Computed values

LaNi₂Al₅(010) (Immm), 17.5 Å film by HSE12s+SOC → N(E) within ~0.2 eV of E_F 0.339 states/eV per atom
NH₄At(110) (P4̄3m), 9.2 Å film by r2SCAN+D3(BJ) → E_vac − E_CBM 2.17 eV
SrLaBiZrO₆ (R3) by SevenNet-l3i5 (machine-learned potential) → elastic stiffness coefficient c44 33.27 GPa, highest phonon frequency at q = 0 for the cell used in the calculation 591.3 cm-1, E_mix (ref. SrBi₂ZrO₆ and SrLa₂ZrO₆, both R3) -7.726 meV atom⁻¹, ν_VRH 0.306, v_L (polycrystal) 4.478 km s⁻¹, polycrystalline shear wave velocity 2.368 km s⁻¹
BaPd2Ga (R-3m), (11-20) surface, 6.6 Å film by DFT-r2SCAN → surface energy 0.86 J/m2